- gas-phase reaction [IrCl(PF3)2]2 → 2 IrCl(PF3)2: r2SCAN-D4//PBE0-D3(BJ) (remark: not checked against measurements) dissociation enthalpy at 298 K 205.8 kJ/mol